Calculated properties

Ca4AgZn [P4/mmm] by DFT-r2SCAN -> interband ε2 (3 eV) 3.0, interband ε2 (5 eV) 3.2
Cs2Rb3TlI6 [C2/m] by r²SCAN+rVV10 -> electrons per atom (filled shells, Tl 6p) 0.9, electrons per atom (filled shells, I 5p) 5.7, band centre from the valence band top (filled shells, I 5p) -0.75 eV
La2Ti3O9 [C2/m] by DFT-r2SCAN -> hole mass (at 10° from the normal to the ab plane) 1.6 m_e, hole mass (at 10° from a) 2.5 m_e, hole mass (along b) 2.5 m_e
ZrZn [Pm-3m] by DFT-r2SCAN -> reflectance (450 nm) 51 %, reflectance (550 nm) 58 %, reflectance (633 nm) 57 %, reflectance (650 nm) 55 %
CsTlPbF4 [I4mm] by r²SCAN shifted to the HSE06 gap -> refractive index at long wavelengths 1.73, electronic permittivity 2.99, refractive index at 589 nm 1.77, birefringence at long wavelengths 0.022, birefringence at 589 nm 0.020, Abbe number 25
Li2CaMnI6 [R3] by r²SCAN+U+rVV10 -> electrons per atom (filled shells, Mn 3d) 5.3, band centre from the valence band top (filled shells, Mn 3d) -3.70 eV, electrons per atom (filled shells, I 5p) 5.6, band centre from the valence band top (filled shells, I 5p) -1.42 eV
C14H10O4S2 [C2/c] by r²SCAN+rVV10 -> mean electron effective mass 3.50 m_e
TiTa2Rh [P4mm] by DFT-r2SCAN -> wavelength (dip in reflectance) 390 nm, reflectance (dip in reflectance) 46 %
C10H6Cd2Cl4CuN4O4 [C2/c] by DFT-HSE06 -> theoretical band gap 3.27 eV
CaCoTa2N4 [Cmcm] by DFT-r2SCAN -> electrons per atom (filled shells, Co 3d) 7.5, band centre from the Fermi level (filled shells, Co 3d) -3.18 eV, electrons per atom (filled shells, Ta 5d) 3.0, band centre from the Fermi level (filled shells, Ta 5d) -4.91 eV, electrons per atom (filled shells, N 2p) 4.3, band centre from the Fermi level (filled shells, N 2p) -5.06 eV
Sr4As3 [Pbam] by r²SCAN+rVV10 -> formation energy -1.37 eV/atom
B20 MnSi [P213] by DFT-r2SCAN -> formation energy -0.33 eV/atom; vs experimental value: formation enthalpy = -60 kJ/mol
TaFeIrPt [Pmmm] by DFT-r2SCAN -> unscreened plasma energy of free electrons 4.31 eV, least unscreened plasma energy over polarisations 4.18 eV, lowest plasmon 14.48 eV, sunlight absorbed by an opaque piece 43 %, daylight through a 10 nm film 10 %, width of hyperbolic range 0.00 eV
RbIn5I6 [C2/m] by r²SCAN+rVV10 -> nearest neighbours (In–I) 3.42 Å, nearest neighbours (Rb–I) 3.55 Å
V6Mn5Ge [Immm] by DFT-r2SCAN -> mean Bader basin volume (V) 11.7 Å³, mean Bader basin volume (Mn) 14.9 Å³, mean Bader basin volume (Ge) 18.8 Å³
P4S6 [P21/m] by r²SCAN+rVV10 -> volume 23.6 Å³/atom
ThNi2Ge2 [I4/mmm] by DFT-r2SCAN -> absorption of a small sphere in water (400 to 700 nm) 17 μm²/μm³, absorption of a small sphere in water (700 to 1350 nm) 7.7 μm²/μm³
Sr2InSn2 [C2/m] by DFT-r2SCAN -> resistivity times mean free path along worst axis 95.4 ×10⁻¹⁶ Ω m²
ordered Hf0.5Zr0.5In [P4/mmm] by DFT-r2SCAN -> states at the Fermi level per eV per atom of its element (Hf 5d) 0.90, states at the Fermi level per eV per atom of its element (Zr 4d) 0.83, states at the Fermi level per eV per atom of its element (In 5s) 0.023, states at the Fermi level per eV per atom of its element (In 5p) 0.17
SrMg2Cu2Sn2 [R-3m] by DFT-r2SCAN -> mean Bader basin volume (Sr) 21.1 Å³, mean Bader basin volume (Mg) 6.9 Å³, mean Bader basin volume (Cu) 22.3 Å³, mean Bader basin volume (Sn) 38.8 Å³
Hf6RhIr5 [C2/m] by DFT-r2SCAN -> states at the Fermi level 0.36 per eV per atom
Cs2N2F [C2/m] by r²SCAN+rVV10 -> shear modulus 10.1 GPa, Young's modulus 26.3 GPa, Poisson ratio 0.30, density 4.14 g/cm³, hydrostatic bulk modulus 21.5 GPa, universal anisotropy index 3.8
NaTlPo [P4/nmm] by r²SCAN+rVV10 -> energy above hull 23 meV/atom, cohesive energy 2.54 eV/atom, density 7.23 g/cm³, formation energy with spin-orbit coupling -0.485 eV/atom
K3BaI4 [P63/mmc] by r²SCAN+rVV10 -> nearest neighbours (K–I) 3.46 Å, nearest neighbours (Ba–I) 3.61 Å